First-principles data

Within MACE-MPA-0 (machine-learned potential), Sc5SiS5 [C2/m] is found to have a bulk modulus of 72 GPa.